First-principles data

caesium hexachloroosmate (Cs₂OsCl₆) in #225 by r2SCAN+rVV10 → main component Vzz of the EFG tensor at Cs -1.24 ×10²¹ V/m², quadrupole asymmetry parameter for cesium 0.00, magnitude of the Cs quadrupole coupling constant 0.103 MHz, maximum cesium nuclear quadrupole resonance (NQR) frequency 0.022 MHz, main component Vzz of the EFG tensor at Cl 17.5 ×10²¹ V/m², quadrupole asymmetry parameter for chlorine 0.20